Computed values

compound & symmetry & system & functional & formation enthalpy [eV/atom] \\
\hline
ScSe & P-6m2 & - & r2SCAN+rVV10 & -1.76 \\
NaLiMnI2Br2 & C2 & - & r2SCAN & -1.44 \\
PtAuAl$_{2}$ & P2$_{1}$/c & - & HSE06 & -0.79 \\
KNaBeGeCl$_{6}$ & R3 & - & MACE-MPA-0 (machine-learned potential) & -1.55 \\
YSc$_{3}$In$_{2}$N$_{6}$ & C2 & - & PET-OMat-S (machine-learned potential) & -1.16 \\
Li$_{2}$AgMnCl$_{6}$ & P1 & - & HSE06 & -1.37 \\
MgSn3O4 & C2/m & sheet, 1 layer & rVV10 & -1.58 \\
Ti2Nb2GaC3 & P63/mmc & - & r2SCAN & -0.83 \\